DFT results

PBEsol + Boltzmann transport with a constant relaxation time gives LaPdGa6 in P4/mmm (r2SCAN structure) (remark: the same calculation in r2SCAN missed its lab check on Hall coefficients for a constant mean free path; so anisotropic that a polycrystal's value can lie far from the mean) an ordinary R$_H$ (B ∥ a, B → 0, 295 K) of 4.68 ×10⁻¹⁰ m³/C, a normal Hall coefficient at 295 K in a weak magnetic field parallel to c (negative for n-type conduction) of 0.045 ×10⁻¹⁰ m³/C and a direction-averaged ordinary low-field Hall coefficient R$_H$ at 295 K (negative for electrons) of 3.13 ×10⁻¹⁰ m³/C.
PBEsol + Boltzmann transport with a constant mean free path predicts that Ta$_3$Be$_2$ in P4/mbm (r²SCAN geometry) (remark: the same calculation in r2SCAN missed its lab check) has an ordinary R$_H$ (B ∥ a, B → 0, 295 K) of 1.06 ×10⁻¹⁰ m³/C, a normal Hall coefficient at 295 K in a weak magnetic field parallel to c (negative for n-type conduction) of 2.94 ×10⁻¹⁰ m³/C and a direction-averaged ordinary low-field Hall coefficient R$_H$ at 295 K (negative for electrons) of 1.69 ×10⁻¹⁰ m³/C.
PBEsol + Boltzmann transport with a constant mean free path predicts that CaRh$_6$As$_4$ in P$\bar{6}$m2 (r²SCAN geometry) (remark: the same calculation in r2SCAN missed its lab check) has an ordinary R$_H$ (B ∥ a, B → 0, 295 K) of -1.22 ×10⁻¹⁰ m³/C, a normal Hall coefficient at 295 K in a weak magnetic field parallel to c (negative for n-type conduction) of 1.78 ×10⁻¹⁰ m³/C and a direction-averaged ordinary low-field Hall coefficient R$_H$ at 295 K (negative for electrons) of -0.221 ×10⁻¹⁰ m³/C.
r2SCAN + Boltzmann transport with a constant mean free path gives K in Fm-3m (r2SCAN structure) (remark: this method missed its lab check) an ordinary Hall coefficient for ω$_{cτ}$ ≪ 1 at 295 K (R$_H$ < 0 for electrons) of -4.80 ×10⁻¹⁰ m³/C.